{"formula": "α-WSi2", "xc": "r2SCAN, from the Fermi surface", "mean plasma frequency [eV]": 2.73, "experiment": "plasma energy 1.7 eV (in the basal plane, optical)"}
{"formula": "cubic CdHf3N4", "sg": "No. 221", "xc": "r2SCAN, from the Fermi surface", "mean plasma frequency [eV]": 6.37}